| Formula | System | Functional | Remark | Result |
|---|---|---|---|---|
| amorphous indium gallium zinc oxide with an atomic ratio of In:Ga:Zn = 1:1:4 | Zn atom (bonded to 4 O; 3.31 Å from the defect) at an O vacancy holding one H (charge -1; as H on metal; the missing O was bonded to 1 In and 2 Zn; nearest metals Zn at 1.6 Å, Zn at 1.8 Å, In at 1.8 Å, Zn at 2.8 Å and In at 2.9 Å) | DFT-r2SCAN | such values missed their lab check; a learned potential made the glass; metals trap two of the electrons, and in HSE06 such forms are almost never as stable as charge +1 | ⁶⁷Zn NQCC (C_Q) -23.4 MHz; asymmetry parameter η of the electric field gradient tensor 0.80 |
| amorphous In-Ga-Zn oxide (In:Ga:Zn = 1:1:2) | Zn atom (bonded to 4 O; 3.89 Å from the defect) at interstitial H (charge -1; as a hydroxyl; nearest metals Zn at 2.4 Å, In at 2.6 Å, In at 2.7 Å, Ga at 2.9 Å and Zn at 2.9 Å) | HSE06 on r²SCAN geometries | such values missed their lab check; a learned potential made the glass; it may ionize in a larger cell; metals trap two of the electrons, and in HSE06 such forms are almost never as stable as charge +1; includes a lasting rearrangement of the glass | ⁶⁷Zn NQCC (C_Q) -29.9 MHz |
| amorphous Ga-Zn-O with Ga:Zn = 5:1 | Zn atom (bonded to 4 O; 3.41 Å from the defect) at an O vacancy (charge 0; the missing O was bonded to 2 Ga and 1 Zn; nearest metals Ga at 1.4 Å, Ga at 1.6 Å, Zn at 2.3 Å, Ga at 2.8 Å and Ga at 3.2 Å) | DFT-r2SCAN | such values missed their lab check; a learned potential made the glass | ⁶⁷Zn NQCC (C_Q) 45.1 MHz; asymmetry parameter η of the electric field gradient tensor 0.71 |
| amorphous In-Zn-O with In:Zn = 1:2 | Zn atom (bonded to 4 O; 3.34 Å from the defect) at an O vacancy holding two H (charge 0; as two H on metals; the missing O was bonded to 2 In and 2 Zn; nearest metals Zn at 1.9 Å, In at 2.4 Å, Zn at 2.6 Å, In at 2.8 Å and Zn at 3.0 Å) | LAK on r²SCAN geometries | such values missed their lab check; a learned potential made the glass | ⁶⁷Zn NQCC (C_Q) -16.5 MHz |
| amorphous Ga-Zn-O with Ga:Zn = 1:1 | Zn atom (neighbours O at 1.92, 2.03 and 2.07 Å; H at 1.60 Å; nearest metal Zn at 2.56 Å; 1.6 Å from the defect) at interstitial H (charge -1; as H on metal; nearest metals Zn at 1.6 Å, Zn at 1.8 Å, Ga at 2.9 Å, Zn at 3.2 Å and Zn at 3.3 Å) | HSE06 on r²SCAN geometries | such values missed their lab check; a learned potential made the glass; usually not the lowest form at this charge | ⁶⁷Zn NQCC (C_Q) -24.8 MHz; asymmetry parameter η of the electric field gradient tensor 0.37 |
| amorphous Ga-Zn-O with Ga:Zn = 1:2 | Zn atom (bonded to 3 O and 1 H; to 4 O without the defect; 1.73 Å from the defect) at an O vacancy with one H 2.1 Å away (charge +1; as H on metal; the missing O was bonded to 3 Ga; the metals nearest to the vacant site are Ga at 1.9 Å, Ga at 2.2 Å, Ga at 2.4 Å, Zn at 2.6 Å and Zn at 2.7 Å) | HSE06 on r²SCAN geometries | such values missed their lab check; a learned potential made the glass | ⁶⁷Zn NQCC (C_Q) 20.4 MHz |
| amorphous Ga-Zn-O with Ga:Zn = 2:1 | Zn atom (bonded to 4 O; to 5 O without the defect; 2.32 Å from the defect) at an O vacancy (charge +2; the missing O was bonded to 2 Ga and 1 Zn; nearest metals Ga at 1.8 Å, Zn at 2.3 Å, Ga at 2.4 Å, Ga at 3.1 Å and Ga at 3.1 Å) | DFT-r2SCAN | such values missed their lab check; a learned potential made the glass | ⁶⁷Zn NQCC (C_Q) 18.9 MHz; asymmetry parameter η of the electric field gradient tensor 0.81 |
| amorphous In-Ga-Zn oxide (In:Ga:Zn = 2:1:3) | Zn atom (bonded to 4 O; 2.82 Å from the defect) at an O vacancy with one H 2.6 Å away (charge -1; as H on metal; the missing O was bonded to 3 In and 1 Zn; the metals nearest to the vacant site are In at 1.8 Å, Zn at 2.3 Å, In at 2.3 Å, In at 2.6 Å and Zn at 2.8 Å) | HSE06 on r²SCAN geometries | such values missed their lab check; a learned potential made the glass; it may ionize in a larger cell; metals trap two of the electrons, and in HSE06 such forms are almost never as stable as charge +1 | ⁶⁷Zn NQCC (C_Q) 19.7 MHz |
| amorphous indium gallium zinc oxide with an atomic ratio of In:Ga:Zn = 1:3:6 | Zn atom (bonded to 4 O; 2.50 Å from the defect) at interstitial H (charge +1; as a hydroxyl; nearest metals Zn at 2.3 Å, Zn at 2.4 Å, Zn at 2.5 Å, Zn at 2.6 Å and In at 2.8 Å) | HSE06 on r²SCAN geometries | such values missed their lab check; a learned potential made the glass; includes a lasting rearrangement of the glass | ⁶⁷Zn NQCC (C_Q) -22.0 MHz |
| amorphous In-Zn oxide (In:Zn = 1:1) | Zn atom (bonded to 5 O; to 4 O without the defect; 3.02 Å from the defect) at an O vacancy (charge +2; the missing O was bonded to 2 In and 2 Zn; nearest metals In at 2.2 Å, Zn at 2.3 Å, Zn at 2.5 Å, In at 2.7 Å and Zn at 2.9 Å) | HSE06 on r²SCAN geometries | such values missed their lab check; a learned potential made the glass; includes a lasting rearrangement of the glass | ⁶⁷Zn NQCC (C_Q) -20.7 MHz |
| amorphous Ga-Zn-O with Ga:Zn = 1:5 | Zn atom (bonded to 4 O; 3.40 Å from the defect) at interstitial H (charge -1; as H on metal; nearest metals Zn at 1.7 Å, Ga at 1.8 Å, Zn at 2.2 Å, Zn at 3.0 Å and Zn at 3.1 Å) | DFT-r2SCAN | such values missed their lab check; a learned potential made the glass; usually not the lowest form at this charge | ⁶⁷Zn NQCC (C_Q) 27.1 MHz; asymmetry parameter η of the electric field gradient tensor 0.16 |
| amorphous In-Zn oxide (In:Zn = 5:1) | Zn atom (bonded to 4 O; 2.70 Å from the defect) at an O vacancy holding one H (charge -1; as H on metal; the missing O was bonded to 3 In; nearest metals In at 1.7 Å, In at 1.9 Å, In at 2.3 Å, Zn at 3.0 Å and In at 3.8 Å) | HSE06 on r²SCAN geometries | such values missed their lab check; a learned potential made the glass; it may ionize in a larger cell; metals trap two of the electrons, and in HSE06 such forms are almost never as stable as charge +1 | ⁶⁷Zn NQCC (C_Q) -23.6 MHz |
| amorphous indium gallium zinc oxide with an atomic ratio of In:Ga:Zn = 3:1:1 | Zn atom (bonded to 5 O; 3.90 Å from the defect) at an O vacancy with one H 3.6 Å away (charge -1; as H on metal; the missing O was bonded to 2 In and 1 Zn; the metals nearest to the vacant site are In at 1.6 Å, In at 2.1 Å, In at 2.2 Å, Zn at 2.6 Å and Zn at 3.1 Å) | LAK on r²SCAN geometries | such values missed their lab check; a learned potential made the glass; it may ionize in a larger cell; metals trap two of the electrons, and in HSE06 such forms are almost never as stable as charge +1 | ⁶⁷Zn NQCC (C_Q) 25.0 MHz |
| amorphous indium gallium zinc oxide with an atomic ratio of In:Ga:Zn = 1:4:1 | Zn atom (bonded to 4 O at 1.90 to 2.05 Å), sample 4, generated by quenching, no defect introduced | HSE06 on r²SCAN geometries | such values missed their lab check; a learned potential made the glass | ⁶⁷Zn NQCC (C_Q) 19.7 MHz |
| amorphous indium gallium zinc oxide with an atomic ratio of In:Ga:Zn = 5:1:6 | Zn atom (bonded to 4 O; 3.31 Å from the defect) at an O vacancy holding two H (charge 0; as two H on metals; the missing O was bonded to 4 Zn; nearest metals Zn at 1.9 Å, Zn at 1.9 Å, Zn at 1.9 Å, Zn at 2.2 Å and Ga at 3.5 Å) | LAK on r²SCAN geometries | such values missed their lab check; a learned potential made the glass | ⁶⁷Zn NQCC (C_Q) 20.9 MHz |
| amorphous indium gallium zinc oxide with an atomic ratio of In:Ga:Zn = 1:3:2 | Zn atom (bonded to 5 O; 3.65 Å from the defect) at an O vacancy (charge +2; the missing O was bonded to 1 In and 2 Ga; nearest metals Ga at 2.4 Å, In at 2.5 Å, Ga at 2.5 Å, Zn at 2.9 Å and Zn at 3.3 Å) | DFT-r2SCAN | such values missed their lab check; a learned potential made the glass | ⁶⁷Zn NQCC (C_Q) 14.2 MHz; asymmetry parameter η of the electric field gradient tensor 0.88 |
| amorphous In-Zn-O with In:Zn = 1:3 | Zn atom (neighbours O at 1.92, 1.97 and 2.27 Å; H at 1.59 Å; nearest metal Zn at 2.56 Å; 1.59 Å from the defect) at interstitial H (charge -1; as H on metal; nearest metals Zn at 1.6 Å, Zn at 1.7 Å, In at 3.0 Å, Zn at 3.0 Å and In at 3.1 Å) | DFT-r2SCAN | such values missed their lab check; a learned potential made the glass; the structure isn't a minimum in HSE06; usually not the lowest form at this charge | ⁶⁷Zn NQCC (C_Q) 44.1 MHz; asymmetry parameter η of the electric field gradient tensor 0.71 |
| a-InGaZnO₄ (cooling rate 3 K/ps) | Zn atom (bonded to 4 O and 1 H; to 4 O without the defect; 1.91 Å from the defect) at an O vacancy holding one H (charge -1; as H on metal; the missing O was bonded to 1 In, 1 Ga and 2 Zn; nearest metals Zn at 1.3 Å, Ga at 1.9 Å, Zn at 1.9 Å, In at 2.6 Å and Ga at 3.2 Å) | LAK on r²SCAN geometries | such values missed their lab check; a learned potential made the glass; it may ionize in a larger cell; metals trap two of the electrons, and in HSE06 such forms are almost never as stable as charge +1 | ⁶⁷Zn NQCC (C_Q) 20.4 MHz |
| amorphous In-Ga-Zn oxide (In:Ga:Zn = 10:1:1) | Zn atom (bonded to 4 O; 1.94 Å from the defect) at an O vacancy (charge +2; the missing O was bonded to 2 In and 1 Zn; nearest metals Zn at 1.9 Å, In at 2.2 Å, In at 2.3 Å, In at 3.2 Å and In at 3.5 Å) | HSE06 on r²SCAN geometries | such values missed their lab check; a learned potential made the glass | ⁶⁷Zn NQCC (C_Q) -23.2 MHz |
| amorphous indium gallium zinc oxide with an atomic ratio of In:Ga:Zn = 4:1:1 | Zn atom (bonded to 4 O at 1.95 to 2.07 Å), sample 5, generated by quenching, no defect introduced | DFT-r2SCAN | such values missed their lab check; a learned potential made the glass | ⁶⁷Zn NQCC (C_Q) 26.7 MHz; asymmetry parameter η of the electric field gradient tensor 0.48 |
| amorphous In-Zn-O with In:Zn = 2:1 | Zn atom (bonded to 4 O; 3.54 Å from the defect) at interstitial H (charge +1; as a hydroxyl; nearest metals Zn at 2.4 Å, In at 2.6 Å, In at 2.7 Å, In at 2.7 Å and Zn at 3.0 Å) | LAK on r²SCAN geometries | such values missed their lab check; a learned potential made the glass; includes a lasting rearrangement of the glass | ⁶⁷Zn NQCC (C_Q) 23.7 MHz |